DFT results

With r2SCAN meta-GGA, we obtain for fcc-Cu bicrystal with interstitial C at the asymmetric Σ27 (1 -4 1)/(-11 -4 5) interface, 35.4° misorientation (MLFF-screened site, rank 1 out of 65 counting from the most stable, areal solute concentration 1.23 atoms/nm²) (remark: not checked against measurements; the solute changed the boundary's structure; includes a gain of the host's own) a solute energy relative to that at its most favourable site in bulk Cu (negative values indicate a segregation tendency) of -0.91 eV.